{"formula": "a-InGaZnO4 cooled at a rate of 3 × 10¹² K/s", "case": "O atom (bonded to 3 In and 1 Zn; 3.40 Å from the defect) at interstitial H (charge -1; as a hydroxyl; nearest metals In at 2.5 Å, In at 2.5 Å, In at 2.7 Å, Zn at 2.8 Å and Zn at 2.8 Å)", "xc": "HSE06 on r²SCAN geometries", "remark": "such values missed their lab check; a learned potential made the glass; it may ionize in a larger cell; metals trap two of the electrons, and in HSE06 such forms are almost never as stable as charge +1; includes a lasting rearrangement of the glass", "quadrupole coupling C_Q of ¹⁷O [MHz]": 2.23}
{"formula": "amorphous Ga2O3", "case": "O atom (bonded to 3 Ga; 2.44 Å from the defect) at an O vacancy holding one H (charge -1; as H on metal; the missing O was bonded to 4 Ga; nearest metals Ga at 1.9 Å, Ga at 2.1 Å, Ga at 2.2 Å, Ga at 2.3 Å and Ga at 3.2 Å)", "xc": "r2SCAN", "remark": "such values missed their lab check; a learned potential made the glass; metals trap two of the electrons, and in HSE06 such forms are almost never as stable as charge +1", "quadrupole coupling C_Q of ¹⁷O [MHz]": -4.05, "field-gradient asymmetry η": 0.87}
{"formula": "amorphous oxide with a metal composition of In:Ga:Zn = 2:3:1", "case": "O atom (bonded to 3 In; 3.62 Å from the defect) at an O vacancy (charge +2; the missing O was bonded to 1 In and 2 Ga; nearest metals In at 2.1 Å, Ga at 2.3 Å, Ga at 2.5 Å, Ga at 2.6 Å and Ga at 3.5 Å)", "xc": "LAK on r²SCAN geometries", "remark": "such values missed their lab check; a learned potential made the glass", "quadrupole coupling C_Q of ¹⁷O [MHz]": 3.31}
{"formula": "amorphous In-Ga-O with In:Ga = 1:2", "case": "O atom (bonded to 2 In and 1 Ga; 3.92 Å from the defect) at an O vacancy holding one H (charge +1; as H on metal; the missing O was bonded to 2 In and 2 Ga; nearest metals Ga at 1.8 Å, Ga at 2.2 Å, In at 2.3 Å, In at 2.7 Å and Ga at 3.5 Å)", "xc": "LAK on r²SCAN geometries", "remark": "such values missed their lab check; a learned potential made the glass; includes a lasting rearrangement of the glass", "quadrupole coupling C_Q of ¹⁷O [MHz]": 5.54}
{"formula": "amorphous In-Ga-Zn oxide (In:Ga:Zn = 1:3:2)", "case": "O atom (bonded to 2 Ga and 1 Zn; 3.27 Å from the defect) at an O vacancy (charge +2; the missing O was bonded to 1 In, 1 Ga and 1 Zn; nearest metals Zn at 1.7 Å, Ga at 2.0 Å, In at 2.3 Å, Ga at 2.6 Å and Ga at 2.8 Å)", "xc": "LAK on r²SCAN geometries", "remark": "such values missed their lab check; a learned potential made the glass", "quadrupole coupling C_Q of ¹⁷O [MHz]": 4.31}
{"formula": "amorphous oxide with a metal composition of In:Ga:Zn = 2:2:1", "case": "O atom (bonded to 3 In; 2.89 Å from the defect) at interstitial H (charge +1; as a hydroxyl; nearest metals Ga at 2.4 Å, In at 2.5 Å, Zn at 2.8 Å, Ga at 2.9 Å and In at 3.4 Å)", "xc": "r2SCAN", "remark": "such values missed their lab check; a learned potential made the glass", "quadrupole coupling C_Q of ¹⁷O [MHz]": 4.37, "field-gradient asymmetry η": 0.37}
{"formula": "amorphous oxide with a metal composition of In:Ga:Zn = 3:1:1", "case": "O atom (bonded to 2 In and 1 Zn at 1.97 to 2.07 Å), non-defective cell, melt-quench realization 2", "xc": "HSE06 on r²SCAN geometries", "remark": "such values missed their lab check; a learned potential made the glass", "quadrupole coupling C_Q of ¹⁷O [MHz]": 4.51}
{"formula": "amorphous oxide with a metal composition of In:Ga:Zn = 5:1:6", "case": "O atom (bonded to 2 In and 1 Zn; 2.91 Å from the defect) at an O vacancy (charge 0; the missing O was bonded to 2 In and 2 Zn; nearest metals Zn at 2.1 Å, In at 2.3 Å, Zn at 2.3 Å, In at 2.5 Å and Zn at 2.9 Å)", "xc": "HSE06 on r²SCAN geometries", "remark": "such values missed their lab check; a learned potential made the glass; it may ionize in a larger cell", "quadrupole coupling C_Q of ¹⁷O [MHz]": 3.75}